Computed values

compound & symmetry & theory & result \\
\hline
vanadium dioxide & I4/m, No. 87 & r2SCAN+U & electron band mass 3.80 m_e \\
TlH₄Cl & C2/m, No. 12 & r2SCAN+rVV10 & 6s orbital population per Tl atom (occupied states) 2.0; centre of gravity of the occupied Tl 6s states with respect to the top of the valence band -3.64 eV; 6p orbital population per Tl atom (occupied states) 0.7; 1s orbital population per H atom (occupied states) 1.0; centre of gravity of the occupied H 1s states with respect to the top of the valence band -5.58 eV; 3p orbital population per Cl atom (occupied states) 5.5 \\
Y₆IrTe₅ & C2/m, No. 12 & r2SCAN+rVV10 & net spin moment 0.08 μB per atom \\
AuBi₂ & P-3m1, No. 164 & r2SCAN+rVV10 & real part of the relative permittivity at 633 nm -27; absorptive part ε_2 of the complex permittivity for 633 nm light 22 \\